{"compound": "W(110) (clean surface)", "system": "reaction Mo(NtBu)2(NMe2)2 → Mo(NtBu)(NMe2)2* + NtBu* (Mo(NtBu)2(NMe2)2 = bis(tert-butylimido)bis(dimethylamido)molybdenum) at a full inhibitor layer of butanethiol (bound by BuSH → C4H9* + S* + ½ H2; 2.7 per nm²), 1.48 nm² supercell, gas pressure 10 Pa", "method": "transition-state theory on r2SCAN+rVV10", "remark": "not checked against measurements; from a constrained structure, not a true saddle; the inhibitors move aside, over an unknown barrier; the product can fall back, so it assumes a further step that takes 1 s; with estimated vibrations", "log10(net TOF / s⁻¹) at 150 °C, without competing reactions": -31.8, "log10(net TOF / s⁻¹) at 250 °C, without competing reactions": -29.5, "log10(net TOF / s⁻¹) at 350 °C, without competing reactions": -27.9}
{"compound": "amorphous SiO2 with 4.1 OH/nm²", "system": "reaction O-H* + Ta(NMe2)5 → O-Ta(NMe2)4* + HNMe2 (Ta(NMe2)5 = pentakis(dimethylamido)tantalum) at a full inhibitor layer of (dimethylamino)trimethylsilane (bound by SiMe3(NMe2) + H* → SiC3H9* + C2H7N; 2.8 per nm²), less one molecule per cell,, 1.45 nm² supercell, gas pressure 10 Pa", "method": "transition-state theory on ωB97M-V//r2SCAN+rVV10", "remark": "not checked against measurements; one patch of a glass that a learned potential made; the slab has a lower form; with estimated vibrations", "log10(net TOF / s⁻¹) at 150 °C, without competing reactions": -3.3, "log10(net TOF / s⁻¹) at 250 °C, without competing reactions": -3.6, "log10(net TOF / s⁻¹) at 350 °C, without competing reactions": -3.7}
{"compound": "Ru(0001) (clean surface)", "system": "reaction Hf(NMe2)4 → Hf(NMe2)3* + NMe2* (Hf(NMe2)4 = tetrakis(dimethylamido)hafnium) at a full inhibitor layer of 3-hexyne (bound by hexyne → C6H9* + ½ H2; 3.2 per nm²), 1.57 nm² supercell, gas pressure 10 Pa", "method": "transition-state theory on optB88-vdW//r2SCAN+rVV10", "remark": "not checked against measurements; from a constrained structure, not a true saddle; the final products' energy is unknown; with estimated vibrations", "log10(net TOF / s⁻¹) at 150 °C, without competing reactions": -37.2, "log10(net TOF / s⁻¹) at 250 °C, without competing reactions": -31.3, "log10(net TOF / s⁻¹) at 350 °C, without competing reactions": -27.4}
{"compound": "amorphous HfO2 with 6.7 OH/nm²", "system": "reaction Zr(NMe2)4 → ZrC8H24N4(H)* (in which the surface's O-H bond parts, with what it took from the surface in brackets; Zr(NMe2)4 = tetrakis(dimethylamido)zirconium), 1.19 nm² supercell, gas pressure 10 Pa", "method": "transition-state theory on rev-vdW-DF2//r2SCAN+rVV10", "remark": "this method missed its lab check on sticking probabilities; from a constrained structure, not a true saddle; one patch of a glass that a learned potential made; the product can fall back, so it assumes a further step that takes 1 s; with estimated vibrations", "log10(net TOF / s⁻¹) at 150 °C, without competing reactions": 4.2, "log10(net TOF / s⁻¹) at 250 °C, without competing reactions": 1.5, "log10(net TOF / s⁻¹) at 350 °C, without competing reactions": -2.1, "log10(net TOF / s⁻¹) at 450 °C, without competing reactions": -4.6}